Task: estimate the r²SCAN result for a Zn atom (bonded to 5 O at 2.02 to 2.22 Å) (the lower in coupling of 2 such) in amorphous oxide with a metal composition of In:Ga:Zn = 4:1:1 (defect-free, melt-quenched sample 4) (remark: such values missed their lab check; a learned potential made the glass).
Answer: quadrupole coupling C_Q of ⁶⁷Zn -7.5 MHz and field-gradient asymmetry η 0.23